DFT results

When TlAsO3 in R-3 is calculated with r2SCAN meta-GGA, the me* is 0.39 m₀.